Calculated properties

formula & space group & method & remark & bulk modulus [GPa] & measured \\
\hline
monoclinic La$_2$Al$_2$SeS$_3$ & Cm & DFT-PBEsol & - & 70 & - \\
rhombohedral SrNiCuSi & R3m & PET-OMat-S (machine-learned potential) & - & 70 & - \\
In3PAs2 & Imm2 & DFT-PBEsol & - & 59 & - \\
orthorhombic InAl & Cmcm & DFT-PBEsol & - & 53 & - \\
orthorhombic Y$_2$GeO$_5$ (yttrium oxyorthogermanate) & Cmc2$_1$ & DFT-PBEsol & - & 91 & - \\
monoclinic Ba$_2$MgB$_2$S$_6$ & C2/m & PET-MAD-S 1.6 (machine-learned potential) & - & 44 & - \\
tetragonal zircon BiVO4 & I41/amd & DFT-r2SCAN & - & 125 & BiVO4 (C2/c): bulk modulus = 150 GPa \\
CuAl5 & Pmmm & DFT-PBEsol & - & 94 & - \\
orthorhombic LaYPtGe & Amm2 & DFT-HSE06 & - & 82 & - \\
orthorhombic Mn$_2$FeSn$_3$ & Cmmm & DFT-r2SCAN & doubtful & 52 & - \\
tetragonal SnSi$_6$C & P$\bar{4}$2m & MACE-MPA-0 (machine-learned potential) & - & 74 & - \\
monoclinic ZrPt$_3$S$_3$Se$_5$ & Pm & rVV10 & - & 42 & - \\